Computed values

Crystal	Symmetry	Functional	Average volume per atom [Å³ per atom]
YScIn$_{2}$N$_{4}$	#12	MACE-MPA-0 (machine-learned potential)	13